## KAuC2 (P4/mmm, tetragonal)
GGA-PBEsol results
calculated energy band gap: 1.75 eV

## ZnMoO4 (C2/c, monoclinic), freestanding sheet, 2-layer stack
HISS results
calculated energy band gap: 4.86 eV
experimental value: bulk ZnMoO4 (wolframite, P2/c): band gap = 3.22 eV

## MoWCo4Ni2 (Cmmm)
HSE06 hybrid DFT results
calculated energy band gap: 0.00 eV

## NiAl4 (I4/mmm, tetragonal)
r2SCAN meta-GGA results
calculated energy band gap: 0.00 eV